Simulation summary

1. Mn<sub>3</sub>Sn<sub>2</sub>Se<sub>2</sub> (No. 166), Ge substitutional on Sn (12-fold site), site fraction 1/8: DFT (PBEsol) unit-cell parameter a 5.389 Å, unit-cell edge length c 13.97 Å, average distance from the dopant site to its 12 nearest neighbors 2.943 Å, volume change per atom -0.885 %
2. Sc<sub>5</sub>Ir<sub>4</sub>In (No. 123), (1 1 0)-oriented surface, film thickness 8.8 Å: hybrid DFT (HSE06) work function 4.03 eV
3. AgGaTe<sub>2</sub> (No. 122): hybrid DFT (HSE06) calculated width of the largest electronic gap close to E<sub>F</sub> 1.177 eV, calculated E<sub>LUMO</sub> − E<sub>HOMO</sub> 1.177 eV; vs expt.: band gap 1.32 eV (chalcopyrite, direct)
4. Sc<sub>3</sub>Rh<sub>2</sub>Al (No. 123), neutral Rh antisite on the Sc site (next to 4 Al, 4 Rh and 6 Sc), supercell size: 24 atoms: DFT (PBEsol) density of electronic states g(E) within roughly 0.4 eV on either side of the Fermi level 0.560 states/eV per atom
5. InAl4P2As3 (Cm): hybrid DFT (HSE06) shortest interatomic distance 2.359 Å
6. Ti2MnTe6, neutral Te vacancy (next to 1 Mn and 2 Ti) in a sheet, 27-atom cell: HISS (remark: doubtful: this k-mesh is coarse for a metal) work function 4.98 eV
7. LaCoSb<sub>2</sub> (No. 129), (1 0 0)-oriented surface, film thickness 8.7 Å: hybrid DFT (HSE06) (remark: doubtful: it includes the strain energy of another functional's geometry) surface energy σ 0.89 J m-2
8. CaBiS<sub>2</sub>Br (No. 12), (0 1 0)-oriented surface, film thickness 8.0 Å: HSE12 calculated bandgap 3.35 eV